DFT results

When Mg at the coincidence interface of W(001) with TiN(001) (one solute atom per 0.80 nm², matched at 8:9 surface cells, rotated by 45°, TiN strained by -0.2% and -0.2%) is calculated with RPBE (remark: not checked against measurements; an idealized interface, with no sites tried inside the TiN), the segregation energy at the preferred site with respect to the substitutional position in bulk W (negative = exothermic) is -1.29 eV. When Cu solute at the Σ9(114)[1-10] STGB in bcc W (solute swapped for a W atom 1.4 Å from the plane of the boundary, one per 0.85 nm² of boundary area) is calculated with r2SCAN meta-GGA (remark: this method missed its lab check), the segregation energy ΔE<sub>seg</sub> from a bulk W substitutional site (negative if bound) is -0.72 eV.